First-principles data

PBE+D3(BJ) predicts that Ba2AuInCl8 (P4mm) (P = 0.5 GPa) has an atomic volume of 28.3 Å³/atom.
PET-OMat-S (machine-learned potential) predicts that InGa4AlSb6 (Cm) has an atomic volume of 31.1 Å³/atom.
MACE-MPA-0 (machine-learned potential) predicts that C2Si3 (Imm2) has an atomic volume of 12.2 Å³/atom.
PET-MAD-S 1.6 (machine-learned potential) gives Pd2AuLi (Fm-3m) an atomic volume of 15.2 Å³/atom.